Simulation summary

crystal & functional & remark & W$_{sep}$ [J/m2] \\
\hline
WTe$_2$(001)/AlGaN$_2$(010) [wurtzite (10-10)] & r2SCAN+rVV10 & this method failed a lab check: work of separation & 0.44 \\